Within HSE06, a (001) film of Co3PtNi2 (about 10 Å thick, with Ru for the outermost Co) (remark: doubtful: the run may have ended in a false, metastable or unconverged electronic or spin state) is found to have an electronic density of states near the Fermi level (within about 0.2 eV) of 0.245 states/eV per atom, a near-E_F spin polarization of -43.67 % and a maximum atom-resolved spin moment of 2.235 μ_B.
Sr2Bi2O2Te3 in C2/m was studied in HSE06, where its ΔE_f equals -1.44 eV/atom.
Ca substituting for Np in NpSn3 in P4/mmm (1 in 8) was studied in r2SCAN (remark: doubtful: it includes the strain energy of another functional's geometry), where its ΔE_sub equals 0.18 eV.
Zr incorporated on the Sr sublattice (ZrSr) (site 1 of 2) in Sr2CuGa in R3m (1 in every 14 substituted) was studied in HSE06, where its electronic density of states near the Fermi level (within about 0.4 eV) equals 0.646 states/eV per atom.
Within PBEsol, neutral C in an interstitial position (C_i) in PtAu2 in P-3m1 (27 atoms per supercell) is found to have a maximum atomic displacement in the host lattice of 0.127 Å.
A neutral vacant Zn site (VZn) in Zn2SnSe4 in P-42m (pure-element reservoirs, 28-atom supercell) was studied in MACE-MPA-0 (machine-learned potential), where its formation enthalpy equals 2.63 eV.
Within r2SCAN+rVV10, a neutral Fe vacancy (site 2 of 4) in rhombohedral Y2Fe17N3 in R-3m (44-atom cell) is found to have an electronic density of states near the Fermi level (within about 0.4 eV) of 0.514 states/eV per atom, a near-E_F spin polarization of -25.77 %, a net spin magnetization integrated over the cell of 86 μ_B and a maximum atom-resolved spin moment of 3.002 μ_B.
Within r2SCAN, Gd2Ni8SiGe in Immm is found to have a net magnetization of 1.18 μB/atom.
the Y3PdAg2(11-20) surface in P-3m1 (film thickness 5.0 Å) was studied in HSEsol, where its electron work function equals 3.12 eV.
TaW2B4 in Immm was studied in r2SCAN, where its electronic density of states near the Fermi level (within about 0.4 eV) equals 0.306 states/eV per atom.
Within HISS, In2Al2As2PSb in Cm is found to have a computed VBM–CBM gap of 1.18 eV.
Within PBEsol+SOC, Nb incorporated on the Zr sublattice (NbZr) in ZrIr5P in P4/mmm (1 in every 4 substituted) is found to have a ΔE_sub of 0.29 eV.